Simulation summary

1. Al5As5GaP (space group P3m1, no. 156), +2.4% biaxial strain in the (0001) plane: GGA-PBEsol E_strain 12.84 meV per atom, mean in-plane stress σ_∥ (positive = tensile) 3.691 GPa
2. Mo8Ta (space group I4/mmm, no. 139), at 1.5 GPa: WC D(E) averaged from about 0.2 eV below to about 0.2 eV above E_F 0.530 states/eV per atom
3. NaCuHgSnS4 (space group I-4): HSE theoretical lowest direct band-gap energy E_dir 1.308 eV, hole effective mass (harmonic mean over directions) 0.559 m0
4. AgLa2Si (space group Fm-3m, no. 225): r²SCAN D(E) averaged from about 0.2 eV below to about 0.2 eV above E_F 0.932 states/eV per atom, average electron speed at the Fermi level 2.384 10⁵ m/s
5. Cd2Cs2Po2S (space group C2/m, no. 12), +2% uniaxial strain along [001]: HSE minimum optical phonon frequency ω_min at the Γ point (imaginary modes negative) 30.80 cm^-1
6. Pd3V (space group Pm-3m, no. 221), +0.75% uniaxial strain along [111]: HISS (remark: not the ground state) D(E) averaged from about 0.2 eV below to about 0.2 eV above E_F 0.460 states/eV per atom, near-E_F spin polarization -53.66 %, max. atomic spin moment m_s 2.585 μ_B
7. Al2In2N3Sb (space group Pm, no. 6), +3% biaxial strain in the (100) plane: r²SCAN+SOC D(E) averaged from about 0.2 eV below to about 0.2 eV above E_F 0.110 states/eV per atom, E_strain 18.51 meV per atom, mean in-plane stress σ_∥ (positive = tensile) 5.761 GPa
8. CaPd2P2 (space group P4/mmm): GGA-PBEsol (remark: without LO-TO splitting) top zone-centre optical mode 410 cm^-1